Calculated properties

| Compound | System | Method | Remark | Conduction band minimum below the vacuum level [eV] |
|---|---|---|---|---|
| ordered Sb2Se0.5Te2.5 | isolated sheet, +2% biaxial strain in its plane | GGA-PBE | - | 4.72 |
| WMoS2Se2 | sheet, -0.8% biaxial strain in its plane | r²SCAN | - | 3.72 |
| CrMoO6 | isolated sheet, +0.5% biaxial strain in its plane | DFT-LDA | doubtful | 7.73 |
| Bi2GaSbTe6 | isolated sheet | GGA-PBEsol | - | 4.82 |
| SnSe2 (tin diselenide) | isolated sheet, -1.2% uniaxial strain in its plane, at right angles to a shortest lattice vector | GGA-PBE | - | 5.31 |
| ordered Sn0.75Ge0.25S2 | isolated sheet, +3% uniaxial strain along a shortest lattice vector, other dimensions held | GGA-PBE | - | 5.96 |
| Zr2SnPtSe8 | isolated sheet, on the lattice of Zr2SnPtS8 | revPBE | - | 4.85 |
| BiSbS3 | isolated sheet | MS2 | - | 5.26 |